Simulation summary

RPBE at r²SCAN's lattice gives the gallium–silicon complex (GaAl–SiAl) in alpha-alumina (defect charge +1, C1 point symmetry) a ⟨d(Si–O)⟩ over 3 O neighbors of the defect Si of 1.766 Å. transition-state theory with Eckart tunneling on PW6B95-D3(BJ)//ωB97X-D3(BJ) predicts that the gas-phase abstraction SiCl(CH3)3 + OH → SiCl(CH2)(CH3)2 + H2O has a log₁₀ of the rate coefficient in cm³ molecule⁻¹ s⁻¹ at 100 °C in the high-pressure limit of -11.7, a log₁₀ of the rate coefficient in cm³ molecule⁻¹ s⁻¹ at 200 °C in the high-pressure limit of -11.9, a log₁₀ of the rate coefficient in cm³ molecule⁻¹ s⁻¹ at 300 °C in the high-pressure limit of -11.9 and a log₁₀ of the rate coefficient in cm³ molecule⁻¹ s⁻¹ at 400 °C in the high-pressure limit of -11.9. HSE06 on r²SCAN geometries predicts that phosphorus on the boron sublattice at the As-core 30° Shockley partial dislocation in boron arsenide (F-43m) (Burgers vector 1/6⟨112⟩, line along ⟨110⟩, glide plane (111), core structure: glide set, with its core atoms paired along the line, one defect per 13.5 Å of line) (remark: the same calculation in r2SCAN missed its lab check in Si) has a binding energy to the dislocation (positive = attractive) for a mid-gap Fermi level, charge state 0 at the core and +2 in the bulk of 1.31 eV, a binding energy to the dislocation in charge state +1 (positive = attractive) of 1.05 eV and a binding energy to the dislocation in charge state 0 (positive = attractive) of 1.90 eV. HSE gives In on Hf's site next to Sn on Hf's site in monoclinic HfO2 (P21/c) (charge 0, spin 1/2, about C1 symmetry, nucleus: O with 3 Hf at 2.03 to 2.16 Å, 2.77 Å from the atom with the most spin) (remark: a lower, rearranged state exists) a ¹⁷O principal hyperfine coupling constant (smallest in magnitude) of 0.49 MHz, an intermediate-magnitude principal value of the ¹⁷O hyperfine tensor of 0.89 MHz, a largest-magnitude principal value of the ¹⁷O hyperfine tensor of -26.1 MHz and a core contribution to the ¹⁷O Fermi contact term of 7.49 MHz. r²SCAN+rVV10 predicts that the etch step (*N)(*O)2Si(NH2) + HF(g) + NH3(g) → (*N)(*O)SiF(NH2) + *OH + NH3(g) (HF breaking the Si-O back bond, with NH3 as the proton's relay) on a-Si2N2O slab carrying 1.7 NH2, 3.4 OH and 3.4 NH per nm² of surface (site: Si, initial bonds: O 1.63 Å, O 1.64 Å, N 1.71 Å, N 1.72 Å, bond broken: 1.63 Å, cell area: 1.18 nm²) (remark: one patch of a glass that a learned potential made; one site of one small amorphous model; the saddle covers only a later part of the step; the surface is metastable, as it has a lower form) has a zero-point energy difference, transition state minus isolated reactants of 0.23 eV. DFT-LDA gives Hf0.5Zr0.5O2:Eu (Pca2₁, 12.5% cation-site substitution, 3.12% of O sites vacant for charge balance) (zero stress, single Hf14Zr14Eu4O62 SQS, lowest-energy unconstrained switching path found, 32 f.u. reversed) (remark: not checked against measurements) an energy barrier to polarisation reversal, ΔEb of 68.5 meV per formula unit. ωB97X-D3(BJ) gives the transition state of the gas-phase protolysis Sn(N(CH3)2)4 + N2H4 → Sn(N(CH3)2)3(NH2NH) + HN(CH3)2 (singlet path) a r_Sn–N (breaking bond) of 2.20 Å, a bond order (Mayer) of the Sn–N bond undergoing cleavage of 0.55, a r_H–N (breaking bond) of 1.35 Å, a bond order (Mayer) of the H–N bond undergoing cleavage of 0.43, an interatomic distance R(Sn-N) of the incipient bond of 2.25 Å and a MBO of the forming Sn–N bond of 0.71. HSE06 ΔSCF on r²SCAN geometries predicts that a titanium atom occupying a germanium lattice site (TiGe) in α-quartz germanium dioxide (charge 0, atom: O with 1 Ge at 1.74 Å and 1 Ti at 1.81 Å, 1.8 Å from the defect) (remark: such values missed their lab check) has an O 1s binding energy shift with respect to the pristine bulk of -0.66 eV. r²SCAN+rVV10 predicts that the band of the bend of OH bonded to Ga (the lower in wavenumber of 2 such; one mode per cell) at the reacting site after the step O-H* + AlMe3 → O-AlMe2* + CH4 on OH-terminated amorphous InGaZnO4 (6.9 OH nm⁻²) (computational cell 1.2 nm² in area) (remark: such values missed their lab check in r2SCAN+rVV10; one small patch, and a learned potential made the glass; the product may have lower forms) has a harmonic frequency of 854 cm⁻¹ and a harmonic frequency of the deuterated isotopologue (D replacing H) of 622 cm⁻¹. RPBE//rev-vdW-DF2 gives the reaction SiH4* + Br* → SiH3* + HBr* on Sc/Si-terminated ScSi(010) (axes c < a < b) an energy barrier measured from the isolated adsorbed reactants of 2.63 eV. B3LYP-D4/C-PCM gives the first intermediate in the aqueous cleavage of the Sn-O bond of SnF3-OSi(OH)3 (a cluster model of a silicate of Sn) by H3PO4 (3 further explicit waters, etchant at 1 mol/L, a path on which the metal first binds the new group; at this point: with the bond whole and a new group other than water on the metal) a d(Sn–O) for the bond to the leaving group of 2.003 Å. r²SCAN+rVV10 gives the reaction Si-O + HCl → Si-Cl + H-O of one molecule with one Si-O bond in densified a-SiO2 (for one representative 1.62 Å Si–O bond, attacked Si coordinated by 4 O, leaving O by 2 Si, Si–O–Si angle 139°) (remark: not checked against measurements; the glass is a bond-switching model) an energy of the unreacted molecule adjacent to the bond vs. the isolated molecule and guest-free glass of 0.71 eV. r²SCAN on HSE06 geometries predicts that a chromium atom occupying a zinc lattice site (CrZn) in zincite (zinc oxide) (charge +1, spin 3/2, about Cs symmetry, nucleus: O with 1 Cr at 1.91 Å and 3 Zn at 1.99 to 2.04 Å, 1.91 Å from the atom with the most spin, mean of 2 alike) has an e²qQ/h for ¹⁷O of 1.13 MHz and a local spin population from Voronoi analysis of 0.055 electrons. r²SCAN gives an In atom (bonded to 4 O and 1 H; to 5 O without the defect; 2.07 Å from the defect) at interstitial H (charge -1; as H on metal; nearest metals Ga at 1.6 Å, In at 2.1 Å, In at 2.9 Å, Zn at 3.4 Å and Ga at 3.7 Å) in amorphous In-Ga-Zn oxide (In:Ga:Zn = 2:1:3) (remark: not checked against measurements; a learned potential made the glass; usually not the lowest form at this charge; includes a lasting rearrangement of the glass; without the cell's charged background, about 0.2 eV higher per unit of positive charge; with the core hole its sign may differ) an initial-state In 1s core-level shift (CLS) from the mean In binding energy in the defect-free film of 0.35 eV and an initial-state contribution to the In 1s binding energy shift, referenced to the same atom with no defect present of 0.11 eV. HSE06 (relaxed in HSE06) gives N_O in amorphous Ga-Zn oxide (Ga:Zn = 1:1) (on a threefold O site with Ga (1.85, 1.89 Å) and Zn (1.97 Å) neighbors in the defect-free host, Fermi energy at the conduction band edge, with respect to ½N2 and ½O2) (remark: a learned potential made the glass; not checked against measurements, and a related check on crystals missed; one site in one model; includes a lasting rearrangement of the glass) an energy required to form the defect in charge state -1 of 3.01 eV. LAK with a full core hole on r²SCAN geometries predicts that an O atom (neighbours Ga at 1.89 Å (which has 4 O), Ga at 1.93 Å (4 O), Ga at 2.07 Å (4 O); 3.15 Å from the defect) at an O vacancy (charge +2; the missing O was bonded to 2 Ga and 2 Zn; nearest metals Ga at 2.2 Å, Ga at 2.4 Å, Zn at 2.5 Å, Zn at 2.8 Å and Ga at 3.4 Å) in amorphous Ga-Zn oxide (Ga:Zn = 5:1) (1 eV broadening, energy scale calibrated to ZnO's measured peak) (remark: not checked against measurements; a learned potential made the glass) has a σ_peak (O K-edge absorption, 1st of 3 peaks) of 0.97 Mb, a maximum cross-section σ_max of O K-edge absorption peak 2 of 3 of 1.10 Mb and a σ_peak (O K-edge XAS, peak 3 of 3) of 0.87 Mb. HSE predicts that a sodium atom occupying an indium lattice site (NaIn) in zinc-blende indium phosphide (spin state with total moment 1 μB for defect charge -1 and 0 μB for defect charge -2) (remark: such values missed their lab check) has an effective vibrational quantum ħΩ at charge -1 along the generalized coordinate Q between charge states -1 and -2 of 12 meV, a structural relaxation energy of the q = -2 state from the atomic positions of the q = -1 state of 0.32 eV, a Huang–Rhys factor for lattice relaxation after the charge-state change -1 → -2, evaluated in charge state -2 of 23, an effective vibrational quantum ħΩ at charge -2 along the generalized coordinate Q between charge states -1 and -2 of 13 meV and a PL band width W(0 K) for electron capture by the -1 state of 0.16 eV. harmonic transition-state theory on rev-vdW-DF2 predicts that the reaction Al(CH3)3* → Al(CH3)2* + CH3* on Al-terminated γ-TiAl(110) precovered with 8.8 Cl per nm² (slab area 1.37 × 10⁻¹⁴ cm² per cell) (remark: this method missed its lab check on clean surfaces' barriers; the surface itself rearranges; the layer rearranges into a lower form than its reference; an adsorbed state may be short-lived; the layer has a lower arrangement that the search missed; counts from the reactant's rearranged layer; the search may have missed a lower arrangement of the layer; may include a further rebuilding of the surface; the layer is metastable) has a log10 of the rate constant of the forward reaction in s⁻¹ at 200 °C of 7.6, a log10 of the rate constant of the forward reaction in s⁻¹ at 300 °C of 8.6 and a log10 of the rate constant of the forward reaction in s⁻¹ at 400 °C of 9.2. r²SCAN gives a magnesium atom occupying a boron lattice site (MgB) in c-boron nitride (spin state with total moment 2 μB for defect charge +1 and 1 μB for defect charge 0) (remark: one charge would lose its carrier to a band; depends on the cell's size; such values missed their lab check) a PL band width W(0 K) for electron capture by the +1 state of 0.39 eV. RPBE on r²SCAN geometries gives rhodium diffusion via vacancies in dinickel silicide (Pnma) (Ni-substitutional, in a pair with V_Ni, axes chosen so that c > a > b) (remark: the same calculation in r2SCAN missed its lab check) an activation energy for diffusion with a frozen-in vacancy concentration of 1.02 eV. rev-vdW-DF2 gives NH3* dissociation to NH2* and H* on the Rh(211) surface at a Cp precoverage of 1.7 nm⁻² (slab area 1.78 × 10⁻¹⁴ cm² per cell) (remark: this method missed its lab check on clean surfaces' barriers; the search may have missed a lower arrangement of the layer) an activation energy (Ea) relative to the adsorbed reactant state of 0.82 eV and a reverse reaction barrier with respect to separately adsorbed products of 1.32 eV. PBEsol ΔSCF on r²SCAN+rVV10 geometries gives a surface Ti atom (bonded to 4 O, and to O of the adsorbate; 1.6 Å below the adsorbate-free surface's top heavy atom) beside intact adsorbed butanal on anatase TiO2(001) hydroxylated to 4.7 terminal OH groups/nm² (surface concentration Γ = 0.78 nm⁻²) (remark: the real surface's full reconstruction is left out; at best metastable, as a reacted form is lower; a bond of the surface opens; less sure for a transition metal in a compound) an EB(Ti 2p3/2) − EB(substrate Ti 2p3/2) of -0.31 eV. r²SCAN gives a boron atom occupying an oxygen lattice site (BO) in zircon-type ZrSiO4 (remark: the spin is unsure) a number of unpaired electrons per defect of charge -2 of 1, a number of unpaired electrons per defect of charge -3 of 0.0, a μ_B in the PAW sphere at defect charge state q = +2 of 0.26 μB, a μ_B in the PAW sphere at defect charge state q = 0 of 0.32 μB, a μ_B in the PAW sphere at defect charge state q = -1 of 0.58 μB and a μ_B in the PAW sphere at defect charge state q = -2 of 0.26 μB. r²SCAN gives the selenium–hydrogen complex (Se(Si)–H(i)) in diamond cubic silicon (Fd-3m) (charge-state-specific ground-state geometry) an Ω_rel for q = +1 with EF at the valence-band maximum of 9.6 Å^3, a relaxation volume ΔV_rel of the +1 charge state, Fermi energy at the conduction band edge of 6.8 Å^3, a ∂E^f/∂ε_biax, (001) plane, tensile ε > 0, q = +1, EF = VBM of -74 meV/%, a strain derivative of the defect formation energy for uniaxial stress along [110] (tensile strain positive), charge state +1, EF at the VBM, minimum over defect orientations of -52 meV/% and a maximum strain derivative of the defect formation energy over orientations, uniaxial tension along [110], charge state +1, Fermi level at the VBM of -17 meV/%. optB88-vdW//rev-vdW-DF2 predicts that the reaction Si2H6* → 2 SiH3* on Si-terminated C54-TiSi2(111) precovered with 5.9 I per nm² (slab area 1.36 × 10⁻¹⁴ cm² per cell) (remark: the same calculation in rev-vdW-DF2 missed its lab check on clean surfaces' barriers; the layer has a lower arrangement that the search missed; the saddle has no imaginary mode on a rigid slab; the surface itself rearranges; the layer rearranges into a higher form than its reference, and a lower one may exist) has an activation energy (Ea) relative to the adsorbed reactant state of 1.47 eV and a transition-state energy relative to the gas-phase reactant of 0.97 eV. r²SCAN+rVV10 predicts that the band of the Ge-B stretch of BH2 bonded to two Ge (the lower in wavenumber of 2 such; one mode per cell) at the reacting site after the step BH3(g) → BH2* + H* (at the two atoms of one dimer (bare Ge and bare Ge)) on clean (2 × 1) Ge(001) surface (computational cell 2.6 nm² in area) (remark: other bonds also changed, which the equation doesn't show; the product may have lower forms) has a ⟨d⟩ of the stretching bonds of 2.162 Å and a Cartesian interatomic force constant along the bond of 4.2 eV/Å². r²SCAN on HSE06 geometries predicts that the hafnium–vacancy complex (HfSi–VN) in beta-silicon nitride (charge -2, spin 1/2, on the N site with 3 Si at a mean 1.74 Å, about Cs symmetry, nucleus: N with 3 Si at 1.71 to 1.82 Å, 3.84 Å from the atom with the most spin, mean of 2 alike) has a quadrupolar coupling constant CQ for nitrogen-14 of -2.27 MHz and a local spin population from Voronoi analysis of 0.025 electrons. HSE predicts that Be on C's site in C (Fd-3m) (charge -1, spin 1/2, about C3v symmetry) has a summed spin population Σρ(Be) of 0.11 electrons and a summed spin population Σρ(C) of 0.89 electrons. HSE06 on r²SCAN+rVV10 geometries gives monoclinic (P21/c) ZrO2 with Ca on 6.25% of the cation sites and W on 6.25% of the cation sites (stress-free, one quasi-random Zr28Ca2W2O64 cell) (remark: not checked against measurements) a highest occupied level relative to that of the polar Pca2_1 phase, aligned at the anions of -0.03 eV and an anion-aligned conduction band edge, with the polar Pca21 phase's conduction band edge as zero of -0.09 eV. DFT-LDA predicts that layered hexagonal phase of AlN containing zinc at 8.33% and titanium at 8.33% of the cation sites, constrained to stay flat (epitaxially strained to the (0001) plane of the wurtzite phase at -3% biaxial strain, single Al40Zn4Ti4N48 SQS) (remark: not checked against measurements) has a unit-cell edge length a of 3.026 Å and a c-axis lattice constant of 4.595 Å. r²SCAN predicts that GaP (F-43m) with 6.25% of the Ga atoms replaced by Sn (1.5×10²¹ cm⁻³) (periodic dopants in charge state q = 0, undoped lattice parameters from r2SCAN) (remark: not checked against measurements; rough, as the carriers share unlike valleys) has an average linear lattice strain if the cell were allowed to relax of 0.507 %, a linear lattice dilation per unit dopant density of 3.28 Å^3 and a theoretical change in Eg due only to the lattice strain from the dopants of 0.025 eV. B2GP-PLYP-D3(BJ)//ωB97X-D3(BJ) gives e + Cr(CO)4(PH3) → CO + Cr(CO)3(PH3)+ + 2e (dissociative ionization, gas phase) (remark: not checked against measurements; a ground state's spin is unsure) a thermochemical onset at 0 K of 9.21 eV.